Simulation summary

Formula  Space group  Functional  Modulus of rigidity [GPa]  E-modulus [GPa]  Negative ratio of transverse to axial strain  Calculated density [g/cc]  Bulk modulus [GPa]  Universal elastic anisotropy index  observed
Au2F8Pt  P-1, No. 2  r²SCAN+rVV10  19.3  50.8  0.31  8.12  42.3  1.6  -
AsRh2SnSr  P4/nmm, No. 129  DFT (r2SCAN)  38.3  103  0.35  8.06  111  0.36  -
ThCr2Si2-type Co2Se2Tl  I4/mmm, No. 139  DFT (r2SCAN)  22.5  58.0  0.29  7.61  44.4  0.40  -
orthorhombic yttrium orthoferrite  -  r²SCAN+U  91.0  236  0.30  5.67  193  0.12  density 5.667 g/cm³ (perovskite, from unit-cell volume)